First-principles data

compound & space group & system & functional & RPA-corrected zinc vacancy formation energy [eV] \\
\hline
ZnBe$_3$Te$_4$ & I$\bar{4}$2m & point defect V$_\text{Zn}^{0}$ & r2SCAN+rVV10 with the RPA's correction & 3.09 \\